r²SCAN gives Ca3Mg2Pt3In (space group Amm2) a theoretical Eg^SOC of 0.00 eV. r²SCAN predicts that RuBiAs (space group P2_1/c) has a theoretical Eg^SOC of 0.00 eV. HSE predicts that Ba2BiSbTe5 (space group Cmc2_1) has a theoretical Eg^SOC of 0.00 eV. r²SCAN gives YSc4Ir5 (space group P4/mmm) a theoretical Eg^SOC of 0.00 eV. r²SCAN+rVV10 predicts that LaPtBi2 (space group P4/nmm) has a theoretical Eg^SOC of 0.00 eV. HSE predicts that Pd8Au2S (space group P-1) has a theoretical Eg^SOC of 0.00 eV. HSE predicts that ordered In1.5Ga0.5Bi (space group Pmc2_1) has a theoretical Eg^SOC of 0.00 eV. r²SCAN gives Ti2PtCu (space group P2_1/m) a theoretical Eg^SOC of 0.00 eV.